DFT results

At the r2SCAN level, Si at the Σ13 (431) symmetric tilt grain boundary about [-111] in bcc W (substituting on the most compressed W site, one solute atom per 1.02 nm²) (remark: this method missed its lab check) shows an impurity segregation energy with respect to the substitutional position in bulk W (negative = attractive) of -0.18 eV.